1. Si vacancy with added 2 H near the interface of SiO2 on the polar faces of 4H-SiC, 3.2 Å into the 4H-SiC from its (0001) silicon-face interface with SiO2 (interface 1): HSE06 (remark: one site in one model; the defect moves or rebonds away from this site; a broken-symmetry spin state; not checked against measurements) binding energy (positive if bound) relative to 2 separate atoms of interstitial H 7.0 Å into the 4H-SiC (Fermi level at the VBM of 4H-SiC) 1.54 eV